Calculated properties

Compound; System; Theory; Remark; Shortest distance from the molecule's H to the surface's Rh [Å]; Elongation of the molecule's most stretched H-H bond on adsorption [%]; Net Bader charge of the adsorbed molecule [e]
bare Rh(111); H2 adsorbed, 0.99 nm² cell; r2SCAN+rVV10; "r2SCAN+rVV10's magnetism here may be an artefact; the adsorbed molecule has a nearly broken bond"; 1.63; 31; 0.01